DFT results

- CSe₂ [P4₂/mnm]: rev-vdW-DF2 (remark: doubtful) effective mass of electrons 1.06 mₑ
- SrCu2O2 [I41/amd]: HLE16 effective mass of electrons 0.81 mₑ
- AgZnPO₄ [I-4]: PBEsol effective mass of electrons 0.43 mₑ
- GaAl4Sb5 [I-4m2]: PBEsol effective mass of electrons 0.11 mₑ
- SiHBr₃ [P6₃]: GLLB-SC effective mass of electrons 1.04 mₑ
- C2H6S2 [P212121], +3% shear strain between [100] and [010]: PBEsol+D3 effective mass of electrons 1.41 mₑ
- Mo₃WS₁₂ [Cm]: LDA effective mass of electrons 0.96 mₑ
- La3Al15Hf5O37 [Cc]: r2SCAN (remark: doubtful: the cell isn't fully relaxed) effective mass of electrons 4.07 mₑ